DFT results

formula	space group	case	method	energy of adsorption Ead of H bound to an anion [eV]
DyFeO3	Pnma	(100) surface	r2SCAN+U	-0.88
O'3-NaNiO2 (10-1) surface	No. 12	on: anion, u: Ni 5	r2SCAN+U with 5 eV on Ni	-1.23
monoclinic MgTeO4 (11-1) surface	No. 13	on: anion	r²SCAN	-1.25
Ba2YFeO5	P21/c	(001) surface	r²SCAN	-0.25
MgMo2O4	Fd-3m	(111) surface	r2SCAN+U	-0.39
thortveitite-type Zn2V2O7 (021) surface	-	-	r2SCAN+U	-0.61
YCrO3	Pnma	(100) surface	r2SCAN+U	-0.39
rhombohedral Ca2YSbO6 (01-12) surface	No. 148	on: anion	r²SCAN	-0.50
triclinic Cr8O21 (012) surface	No. 2	-	r²SCAN	-0.92
SrTa4O11	P6322	(10-10) surface, on: anion	r²SCAN	0.64
B-site ordered inverse spinel NiFe2O4 (001) surface	No. 91	on: anion	r2SCAN+U	-2.33
rhombohedral Y6TeO12 (0001) surface	No. 148	-	r²SCAN	-0.16
rhombohedral BaNi4O8 (0001) surface	No. 166	-	r2SCAN+U	-1.50
Li4CrO4	Cmcm	(110) surface	r2SCAN+U	0.57
DyVO3	Pnma	(121) surface	r2SCAN+U	-0.22
monoclinic NaV2O4 (100) surface	No. 15	-	r2SCAN+U	0.03
monoclinic PdSbO4 (11-1) surface	No. 14	on: anion	r²SCAN	-1.61
orthorhombic Sr2CeO4 (111) surface	No. 55	-	r²SCAN	-0.38